Calculated properties

interstitial O near the interface of amorphous Al2O3 on amorphous InGaZn4O7, 4.3 Å into the amorphous InGaZn4O7 from interface 1, bonded to 1 Ga + 1 In + 2 Zn at charge 0, bonded to 2 Al + 1 In + 1 Zn at charge -2
functional: HSE06 hybrid DFT
remark: one site in one model; a metastable level; the glass itself may hold the carrier; the defect moves or rebonds away from this site; its depth differs with its charge; this method missed its lab check
(0/-1) charge transition level above the VBM of amorphous InGaZn<sub>4</sub>O<sub>7</sub>: 2.39 eV
E<sub>CBM</sub>(a-InGaZn<sub>4</sub>O<sub>7</sub>) − ε(0/-1): 0.08 eV
(0/-1) charge transition level above the VBM of amorphous Al<sub>2</sub>O<sub>3</sub>: 2.18 eV
E<sub>CBM</sub>(a-Al<sub>2</sub>O<sub>3</sub>) − ε(0/-1): 3.25 eV